1. (010) Na6CdGe2 surface (space group C2/m, #12), 5.2 Å film: hybrid DFT (HSE06) mean density of states in a window of roughly ±0.2 eV centred on EF 0.178 states/eV per atom
2. YNi4GaAl2 (space group R-3m), (10-10) surface, 5.8 Å film: DFT (r2SCAN) mean density of states in a window of roughly ±0.2 eV centred on EF 0.585 states/eV per atom